First-principles data

orthorhombic Mg$_{2}$SbPO$_{6}$ [Cmcm] by DFT (PBEsol) => electron band mass 0.84 m_0
Ba2IrNiZn6 [R-3m], -1% uniaxial strain along [1-100] by PET-OMat-S (machine-learned potential) => atomic volume 22.3 Å³ per atom
triclinic C$_{9}$H$_{9}$NO$_{2}$ [P$\bar{1}$], biaxial ε$_{∥}$ = +1.2%, (001) plane by rVV10 => computed bandgap energy 2.66 eV
monoclinic Sr$_{2}$BiSbO$_{2}$Te$_{3}$ [Cm] by r2SCAN meta-GGA (remark: doubtful) => hole effective mass m$_{h}$* harmonically averaged over directions 0.358 m_0
triclinic C$_{18}$H$_{15}$IF$_{3}$NO [P1] by rVV10 (remark: doubtful: the cell isn't fully relaxed) => computed bandgap energy 3.20 eV
Ti2TaMoC3 [P-1], P-1 order with 60% unlike pairs by DFT (PBEsol) => atomic volume 11.6 Å³ per atom
VNb [Pmm2] by r2SCAN meta-GGA => lowest zone-center optical phonon frequency (negative if imaginary) 98.10 cm-1
monoclinic V2RuIrRh8 [C2/m], +1.2% [100]/[010] shear strain by HSE06 hybrid DFT => computed bandgap energy 0.00 eV
monoclinic Ga$_{4}$Al$_{3}$InAs$_{6}$Sb$_{2}$ [Cm], +2.4% strain along [100], no Poisson relaxation by DFT (PBEsol) => total energy per atom referenced to zero strain 4.900 meV/atom, uniaxial stress σ (positive in tension) 2.660 GPa
Sb3S3O2 [I4/mmm], -4.5% biaxial strain in the (001) plane, other dimensions held by SevenNet-0+D3(BJ) (machine-learned potential) => total energy per atom referenced to zero strain 52.24 meV/atom, mean in-plane stress σ$_{∥}$ (positive = tensile) -10.08 GPa
rhombohedral Sr$_{2}$CoGe [R3m] by r2SCAN meta-GGA => formation energy from the elements -0.20 eV/atom
orthorhombic Hf$_{2}$TaPtSi$_{4}$ [Pmm2] by MACE-MPA-0 (machine-learned potential) (remark: doubtful: it relaxed to a cell whose proportions differ from the given one's by over 8%) => atomic volume 16.6 Å³ per atom
orthorhombic HfGeSeTe$_{3}$ [Cmc2$_{1}$], under an applied pressure of 2 GPa by r2SCAN+D3(BJ) => atomic volume 26.9 Å³ per atom
orthorhombic IrNi$_{5}$ [Cmmm] by DFT (PBEsol) => computed bandgap energy 0.00 eV
cubic MnZn$_{3}$Pt$_{12}$ [Im$\bar{3}$m] by DFT (PBEsol) => C44 111.3 GPa, highest spin magnetic moment among all atomic sites 3.592 μ_B, Poisson's ratio (Hill) 0.344, polycrystalline longitudinal sound velocity 4.413 km s⁻¹, polycrystalline shear wave velocity 2.151 km s⁻¹, Debye temperature Θ$_{D}$ from the average sound velocity 295.0 K
triclinic Hf$_{4}$CN$_{2}$ [P1], P1 atomic arrangement with 75% mixed pairs by HISS => computed bandgap energy 0.00 eV